First-principles data

Calculations on a surface Hf atom (bonded to 6 O, and to O of the adsorbate; 3.2 Å below the adsorbate-free surface's top heavy atom) beside intact adsorbed tBuCOOH on a-HfO$_{2}$ (6.7 OH/nm²) (at a coverage of 0.84/nm²) with r2SCAN ΔSCF on r2SCAN+rVV10 geometries (remark: its lab check passed, but had no case like this; one small patch, and a learned potential made the glass; at best metastable, as a reacted form is lower; less sure for a transition metal in a compound) yield a Hf 4f7/2 chemical shift referenced to the substrate's own Hf 4f7/2 line of 0.34 eV, a Hf 4f7/2 CLS in the initial-state approximation, relative to the substrate peak of 0.25 eV and a screening component of the substrate-referenced hafnium 4f7/2 binding-energy shift of 0.09 eV.

Calculations on Y_Mo in free-standing monolayer 2H-MoSe$_{2}$ with HSE06 (remark: such sites, shapes and spins missed their lab check) yield a nearest-neighbor Y–Se distance in charge state +1 of 2.72 Å, a q$_{Bader}$(Y), charge state +1 of 1.76 e, a nearest-neighbor Y–Se distance in charge state 0 of 2.73 Å, a q$_{Bader}$(Y), charge state 0 of 1.75 e, a nearest-neighbor Y–Se distance in charge state -1 of 2.72 Å and a q$_{Bader}$(Y), charge state -1 of 1.73 e.

With PBEsol on r2SCAN geometries, we obtain for Sn_Ru at the unstable stacking fault along the 1/3[$\bar{1}$2$\bar{1}$0] slip path on (10$\bar{1}$0) in Ru [P6$_{3}$/mmc] (remark: not checked against measurements) a ΔE$_{seg}$ (site adjacent to the fault plane, nearest position, negative = segregation favored) of -0.754 eV and a ΔE$_{seg}$ (most favorable site near the fault, negative = segregation favored) of -0.755 eV.

With HSE06, we obtain for the Nb$_\text{Si}$ defect in quartz (SiO$_{2}$) [P3$_{2}$21] (remark: this method missed its lab check on levels) a photoluminescence linewidth at 300 K for recombination of a valence-band hole with the defect in charge state 0 of 0.89 eV.

Calculations on a theta-Al$_{2}$O$_{3}$ ($\bar{2}$01) slab model (space group C2/m, 2 cation layers, no substrate) (Miller indices referred to a 11.8 × 2.9 × 5.6 Å cell, clean surface) with LDA on r2SCAN+rVV10 geometries (remark: not checked against measurements; the film left that phase as it relaxed, and what it became depends on the search) yield a surface excess energy per unit area relative to the parent crystal, averaged over both sides of 1.161 J m-2, an energy relative to the bulk α (corundum, R-3c) phase of 872.7 meV per cation and an abs. face-to-face vacuum-level offset of 1.56 eV.

Calculations on the reaction CH2* + O* → CH* + OH* on W(110) with r2SCAN+rVV10//rev-vdW-DF2 (remark: not checked against measurements) yield a reaction energy at infinite separation of the adsorbed species of 0.33 eV.

With transition-state theory on optB88-vdW//r2SCAN+rVV10, we obtain for the reaction O-H* + MoCl5 → O-MoCl4* + HCl at a full inhibitor layer of aniline (bound by aniline + OH* → C6H6N* + H2O; 4.2 per nm²), less one molecule per cell, on OH-covered Cu$_{2}$O(100) (5.6 bridging OH per nm²), a model for native Cu oxide (in-plane cell area 1.43 nm², pressure of the gas 10 Pa) (remark: not checked against measurements; an unconfirmed saddle; the adsorbed precursor is ionized, so this holds only at about one per cell; with estimated vibrations) a common logarithm of the net per-site reaction rate in s⁻¹ at 250 °C, competition from other reactions ignored of 0.4, a common logarithm of the net per-site reaction rate in s⁻¹ at 400 °C, competition from other reactions ignored of 2.6 and a common logarithm of the net per-site reaction rate in s⁻¹ at 550 °C, competition from other reactions ignored of 2.3.

Calculations on the reaction Cl* + H* → HCl(g) (recombinative desorption) at facing atoms of two dimer rows (Ge-Cl and Ge-H) on Si(001)-(2×1), bare except at the reaction site (surface cell area 2.36 nm²) with RPBE//r2SCAN+rVV10 (remark: not checked against measurements; a state with two lone dangling bonds may have a lower, spin-polarized form) yield an E$_{rxn}$ to fully separated products of 0.96 eV, an E$_{rxn}$, adsorbed final state, no desorption of 0.94 eV and an energy required to desorb the gaseous product of 0.03 eV.

Calculations on an O atom (bonded to 3 In and 1 Zn at 1.95 to 2.26 Å) in amorphous In-Ga-Zn oxide (In:Ga:Zn = 4:1:1) (defect-free, quenched sample 3) with LAK on r2SCAN geometries (remark: such values missed their lab check; a learned potential made the glass) yield a ¹⁷O quadrupole coupling constant (C_Q) of -1.87 MHz.

Calculations on slip by 1/3[1-100] on (0001) in InN [P63mc] (in the glide set, with 2×10²⁰ free holes per cm³) with PBEsol on r2SCAN geometries (remark: not checked against measurements) yield a γ$_{us}$ (normal relaxation only) of 1371 mJ/m² and a GSFE at full slip (normal relaxation only) of 67.9 mJ/m².

With PBEsol ΔSCF on r2SCAN+rVV10 geometries, we obtain for a C atom (bonded to 3 H and N; one of 8 alike) of intact adsorbed Hf(NMe2)4 on a-InGaZnO$_{4}$ (6.9 OH/nm²) (at a coverage of 0.86/nm²) (remark: not checked against measurements; one small patch, and a learned potential made the glass; the surface is metastable, as it has a lower form) a C 1s binding energy shift relative to C bonded to 3 H and one N in gas-phase TDMAH of -0.46 eV.

Calculations on Al(N(CH$_{3}$)$_{2}$)2(C5H5) adsorbed on the mixed Al–Rh termination of RhAl(110) with RPBE//rev-vdW-DF2 (remark: the same calculation in rev-vdW-DF2 missed its lab check; some starts fell apart, so it may be short-lived) yield an energy of formation from gaseous Al(N(CH$_{3}$)$_{2}$)2Cp of -0.30 eV and an energy of formation from Al(s), CH$_{4}$(g), NH$_{3}$(g) and H$_{2}$(g) of 10.67 eV.

Calculations on the wet-etch step in which aqueous OH⁻ breaks the Si-O bond of the SiO$_{2}$ cluster model Si(OH)$_{3}$-OSi(OH)$_{3}$ (associative pathway, 4 additional explicit waters, etchant concentration 1 mol/L) with r2SCAN-D4/SMD//B3LYP-D4 (remark: this method missed its lab check) yield a Gibbs free energy of the reactant complex relative to the separated reactants at 25 °C of -44.4 kJ/mol, a free energy of TS1 with respect to the isolated reactants at 25 °C (Si–O formation with 2 H transfers) of 16.4 kJ/mol, a Gibbs free energy of the intermediate (adduct) relative to the separated reactants at 25 °C of -2.6 kJ/mol, a Gibbs free energy of TS2 (Si–O bond cleavage) relative to the separated reactants at 25 °C of 16.4 kJ/mol and a free energy of the product complex with respect to the isolated reactants at 25 °C of -25.7 kJ/mol.

With ωB97M-V/SMD//B3LYP-D4, we obtain for the aqueous cleavage of the Hf-N bond of Hf(NH2)3-NHHf(NH2)3 (a cluster model of a nitrogen-rich nitride of Hf) by OH⁻ (extra explicit H2O: 3, etchant: 1 mol/L, reaction type: hydrolysis) (remark: this method missed its lab check; includes the metal's uptake of water; the metal may hold too few waters; forms with a further bridge, which can be much lower, were left out) a Gibbs free energy of the reactant complex relative to the separated reactants at 25 °C of -268.4 kJ/mol, a G(TS) − ΣG(isolated reactants) for Hf–N bond cleavage at 25 °C of -214.1 kJ/mol and a free energy of the product complex with respect to the isolated reactants at 25 °C of -292.0 kJ/mol.

Calculations on the etch step (*NH)2(*O)SiF + HF(g) → (*NH)2SiF2 + *OH (HF breaking the Si-O back bond) on amorphous Si$_{2}$N$_{2}$O terminated with 1.7 NH$_{2}$, 3.4 OH and 3.4 NH groups per nm² (Si site with initial bond lengths Si–F 1.59 Å, Si–O 1.64 Å, Si–N 1.69 and 1.71 Å, 1.64 Å bond cleaved, 1.18 nm² cell) with HSE06-D3(BJ)//r2SCAN+rVV10 (remark: not checked against measurements; its edge-sharing tetrahedra may be unusually reactive; one patch of a glass that a learned potential made; one site of one small amorphous model; the surface is metastable, as it has a lower form) yield an energy of the product state with respect to the non-interacting reactants of -0.61 eV.

Calculations on an isolated pair of neutral Ca and Re atoms (lowest electronic state found, head-on collision, by centre-of-mass energy) with scalar-relativistic ωB97M-V (remark: not checked against measurements; lacks spin-orbit coupling, which matters here) yield a turning-point distance for a collision energy of 1 eV of 2.223 Å, a turning-point distance for a collision energy of 3 eV of 1.866 Å, a turning-point distance for a collision energy of 10 eV of 1.585 Å, a turning-point distance for a collision energy of 30 eV of 1.343 Å and a turning-point distance for a collision energy of 100 eV of 1.074 Å.